At the r²SCAN level, WAlSe4 [Cmmm] (remark: without LO-TO splitting) shows a top optical phonon of 354 cm-1. At the GGA-PBEsol level, Cu3InY2 [P4mm, no. 99] shows a calculated band gap of 0.0 eV. According to r2SCAN+D4, Au2In2Sb [P-3m1, no. 164] (remark: doubtful) has a density of states within about 0.2 eV of the Fermi level of 0.362 states/eV per atom. At the GGA-PBEsol level, As2CaMg2O8 [P-3, no. 147] shows a shear modulus (Hill average) of 25.19 GPa, a Young's modulus (Hill average) of 68.40 GPa, an elastic constant C11 of 127.6 GPa, an elastic constant C12 of 62.08 GPa and an elastic constant C13 of 58.14 GPa.